monoclinic Ga2O3(100)/orthorhombic PbZrO3(001) interface by r²SCAN+rVV10 with HSE06 band edges -> band offset VBM(Ga2O3) − VBM(PbZrO3) -1.22 eV, band offset CBM(Ga2O3) − CBM(PbZrO3) -0.59 eV
tetragonal ZrO2(100)/cubic FeSi(110) interface by r²SCAN+rVV10 with HSE06 band edges -> band offset VBM(ZrO2) − VBM(FeSi) -3.37 eV, band offset CBM(ZrO2) − CBM(FeSi) 0.87 eV
Cmce P(010) on F-43m ErNiSb(110) by r²SCAN+rVV10 with HSE06 band edges (remark: 4f levels left out) -> band offset VBM(P) − VBM(ErNiSb) 0.24 eV, band offset CBM(P) − CBM(ErNiSb) 0.24 eV
tetragonal AlGaAs2(112) [zincblende (110)]/tetragonal Si3Ge(112) [diamond structure (110)] interface by r²SCAN+rVV10 with dielectric-dependent hybrid r²SCAN band edges (remark: not checked against measurements) -> band offset VBM(AlGaAs2) − VBM(Si3Ge) -0.53 eV, band offset CBM(AlGaAs2) − CBM(Si3Ge) 0.53 eV
rhombohedral SrCN2(01-12)/hexagonal LiO(11-20) interface by r²SCAN+rVV10 with HSE06 band edges -> band offset VBM(SrCN2) − VBM(LiO) 1.06 eV, band offset CBM(SrCN2) − CBM(LiO) 1.10 eV
tetragonal CdZnTe2(100) [zincblende (110)]/cubic CsPbF3(100) interface by r²SCAN+rVV10 with HSE06 band edges -> band offset VBM(CdZnTe2) − VBM(CsPbF3) -0.48 eV
cubic CdTe(110)/tetragonal ZnSnSb2(110) interface by r²SCAN+rVV10 (remark: not checked against measurements) -> band offset VBM(CdTe) − VBM(ZnSnSb2) -0.76 eV, band offset CBM(CdTe) − CBM(ZnSnSb2) 0.11 eV
rhombohedral TiNb3O6(10-11)/cubic LaAlO3(110) interface by r²SCAN+rVV10 with HSE06 band edges -> band offset VBM(TiNb3O6) − VBM(LaAlO3) 2.65 eV, band offset CBM(TiNb3O6) − CBM(LaAlO3) -0.87 eV
rhombohedral GeSb2Te4(0001)/rhombohedral MgAl2Se4(0001) interface by r²SCAN+rVV10 with HSE06 band edges -> band offset VBM(GeSb2Te4) − VBM(MgAl2Se4) 0.75 eV
orthorhombic ScAlN2(010) [wurtzite (10-10)]/tetragonal RbAlF4(001) interface by r²SCAN+rVV10 with HSE06 band edges -> band offset VBM(ScAlN2) − VBM(RbAlF4) 4.38 eV, band offset CBM(ScAlN2) − CBM(RbAlF4) -1.07 eV
rhombohedral AlF3(01-12)/tetragonal MgF2(100) interface by r²SCAN+rVV10 with HSE06 band edges -> band offset VBM(AlF3) − VBM(MgF2) 0.00 eV, band offset CBM(AlF3) − CBM(MgF2) 1.11 eV
orthorhombic LaYO3(100)/orthorhombic Zn2SnO4(010) [spinel (110)] interface by r²SCAN+rVV10 with HSE06 band edges -> band offset VBM(LaYO3) − VBM(Zn2SnO4) -0.83 eV, band offset CBM(LaYO3) − CBM(Zn2SnO4) 2.71 eV
cubic Ge(110)/tetragonal CuGaSe2(110) interface by r²SCAN+rVV10 with HSE06 band edges -> band offset VBM(Ge) − VBM(CuGaSe2) 0.95 eV; vs observed: the interface of Ge with CuGaSe2: valence band offset = 0.62 eV (in size, amorphous Ge on fractured CuGaSe2, staggered gaps, photoemission)
I-42d AgAlSe2(110) on P-4m2 AlInP2(100) [zincblende (110)], fit 2 by r²SCAN+rVV10 with dielectric-dependent hybrid r²SCAN band edges (remark: this method missed its lab check) -> band offset VBM(AgAlSe2) − VBM(AlInP2) -0.50 eV, band offset CBM(AgAlSe2) − CBM(AlInP2) -0.09 eV
cubic GaAs(100)/tetragonal InGaP2(001) [zincblende (100)] interface, lattice match 4 by HSE06 (remark: not checked against measurements) -> band offset VBM(GaAs) − VBM(InGaP2) 0.37 eV, band offset CBM(GaAs) − CBM(InGaP2) -0.09 eV; vs observed: the interface of GaAs with Ga0.5In0.5P: valence band offset = 0.3 eV (GaAs's edge is the higher, lattice-matched); the interface of GaAs with In0.5Ga0.5P: conduction band offset = 0.12 eV (In0.5Ga0.5P's edge is the higher)
F-43m GaAs(100) on F-43m AlAs(100), fit 2 by r²SCAN+rVV10 with dielectric-dependent hybrid r²SCAN band edges -> band offset VBM(GaAs) − VBM(AlAs) 0.65 eV; vs observed: the interface of AlAs with GaAs: valence band offset = 0.45 eV (in size, p-p heterojunction, charge transport analysis)
cubic K2Se(110)/tetragonal Bi2O2Se(103) interface by r²SCAN+rVV10 with HSE06 band edges -> band offset VBM(K2Se) − VBM(Bi2O2Se) -0.62 eV
F-43m BN(100) on I4mm Pb2ZrTiO6(110) [perovskite (100)] by r²SCAN+rVV10 with HSE06 band edges -> band offset VBM(BN) − VBM(Pb2ZrTiO6) 0.89 eV
Fm-3m CeO2(111) on R-3m Th3N4(0001) by r²SCAN+rVV10 with HSE06 band edges -> band offset VBM(CeO2) − VBM(Th3N4) -1.89 eV, band offset CBM(CeO2) − CBM(Th3N4) -0.65 eV
hexagonal CdS(11-20)/tetragonal CuInS2(101) interface by r²SCAN+rVV10 with dielectric-dependent hybrid r²SCAN band edges (remark: this method missed its lab check) -> band offset VBM(CdS) − VBM(CuInS2) -1.32 eV, band offset CBM(CdS) − CBM(CuInS2) 0.24 eV; vs observed: the interface of CdS with CuInS2 (chalcopyrite): valence band offset = 0.6 eV (in size, XPS)
Pnma CaH2(011) on Fm-3m AgCl(100) by r²SCAN+rVV10 with HSE06 band edges -> band offset VBM(CaH2) − VBM(AgCl) 0.01 eV, band offset CBM(CaH2) − CBM(AgCl) 1.78 eV
F-43m AlSb(111)A on F-43m InP(111)B, fit 4 by r²SCAN+rVV10 with HSE06 band edges (remark: not checked against measurements) -> band offset VBM(AlSb) − VBM(InP) 0.76 eV, band offset CBM(AlSb) − CBM(InP) 0.93 eV
cubic CdTe(110)/tetragonal CdZnTe2(100) [zincblende (110)] interface, lattice match 3 by r²SCAN+rVV10 with dielectric-dependent hybrid r²SCAN band edges (remark: this method missed its lab check) -> band offset VBM(CdTe) − VBM(CdZnTe2) -0.17 eV, band offset CBM(CdTe) − CBM(CdZnTe2) -0.37 eV
P2/c GdTaO4(001) on Cmcm Gd3NbO7(010) by r²SCAN+rVV10 with HSE06 band edges (remark: 4f levels left out) -> band offset VBM(GdTaO4) − VBM(Gd3NbO7) -0.98 eV, band offset CBM(GdTaO4) − CBM(Gd3NbO7) 0.36 eV